According to r2SCAN+SOC, the (110) face of cubic cesium mercury fluoride (Cs2HgF6) in #225 (6.4 Å thick) (remark: doubtful: it includes the strain energy of another functional's geometry) has a specific surface energy of 0.14 J/m².
At the r2SCAN+rVV10 level, a Hf dopant on a Zn site (Hf_Zn) in sphalerite zinc telluride (substituted fraction x = 1/16) shows a net μ_spin per cell of 2 Bohr magnetons and a maximum local spin moment of 1.000 Bohr magnetons.
According to N12, the hexagonal intermetallic BaMg2 (10-10) surface in #194 (5.7 Å thick) has a workfunction of 2.14 eV.
According to r2SCAN+D3(BJ)-ATM, MgCu2In in P63/mmc has a V/N of 16.2 Å³/atom.